Simulation summary

compound & symmetry & case & method & result \\
\hline
AuAg2PdIn & R3m & - & r2SCAN meta-GGA & mass per unit volume 11.75 g/cm3; avg. NN distance rNN 2.815 Å; lattice parameter a 3.028 Å; c lattice constant 33.85 Å; mean distance between the palladium site and the 12 closest atoms 2.908 Å \\
SbFeSe3 & R3 & -0.8% uniaxial strain along [11-20] & DFT (PBEsol) & avg. transverse strain εT 0.332 % \\